Calculated properties

Compound, System, Method, Remark, Result
"H-passivated Ge(100)-(2×1), each dimer atom bonded to one H", "reaction Ge-H* + SiH3(NiPr2) → Ge-NiPr2* + SiH4 (ligand's swap with surface hydrogen), cell cross-section 1.28 nm² parallel to the surface", HSE06-D3(BJ)//r²SCAN+rVV10, not checked against measurements, "adsorption energy prior to reaction, negative for binding -0.61 eV; energy change on going from the separated reactants to the separated products 0.43 eV; reaction energy for the lowest-energy site found, between separated reactants and separated products 0.02 eV; ΔE_rxn from the separated reactants to the adsorbed products, prior to desorption 0.06 eV; energy of desorption of the gaseous product 0.37 eV"
α-cristobalite SiO2(101) with 4.9 single silanols per nm², "reaction O-H* + POCl3 → O-POCl2* + HCl (first ligand exchange), 1.63 nm² cell", HSE06-D3(BJ)//r²SCAN+rVV10 with a ωB97M-V cluster correction, not checked against measurements, "adsorption energy prior to reaction (negative values indicate binding) -0.74 eV; final-state energy with the by-product desorbed, referenced to the isolated reactants -1.06 eV; energy of the adsorbed products relative to the separated reactants, prior to desorption -1.42 eV; volatile by-product desorption energy 0.35 eV"